Simulation summary

1. nitrogen incorporated in place of oxygen in a low-density amorphous InGaZnO4 network (mass density 4.75 g/cm³), O site, host d(O–Zn) = 1.95, 2.00, 2.05 Å and d(O–In) = 2.06 Å, EF = E_CBM, μ = ½E(N2) and ½E(O2): HSE06 (remark: a learned potential made the glass; not checked against measurements, and a related check on crystals missed; one site in one model) E^f (q = +1) 5.57 eV, E^f (q = -1) 4.06 eV
2. surface vacancy on hcp Ru(10-10), unreconstructed surface, lowest-energy termination: PBEsol (remark: not checked against measurements) formation energy referenced to the bulk 1.14 eV